Computed values

diamond cubic Si (Fd-3m), Ag on Si's site, charge 0, spin 1/2, about Cs symmetry, nucleus: Ag with 4 Si at 2.45 to 2.48 Å, part of the defect, 2.47 Å from the atom with the most spin by DD-PBE0 on HSE06 geometries (remark: not the lowest state that a search found; not HSE06's ground state; may be spin-contaminated; sensitive to the k-mesh) → net spin on the atom (in its Voronoi cell) 0.148 electrons